Simulation summary

[DFT (LDA)] iridium platinum silicide (IrPtSi2) (P4/mmm, No. 123): D(E) averaged from about 0.2 eV below to about 0.2 eV above E_F = 0.645 states/eV per atom, ⟨v_F⟩ = 5.767 10⁵ m/s
[DFT (PBEsol)] Ti2AlC MAX phase (P63/mmc), +3% biaxial strain in the (0001) plane: D(E) averaged from about 0.2 eV below to about 0.2 eV above E_F = 0.328 states/eV per atom, elastic strain energy = 25.65 meV atom⁻¹, direction-averaged in-plane stress σ_ip (positive for tension) = 9.575 GPa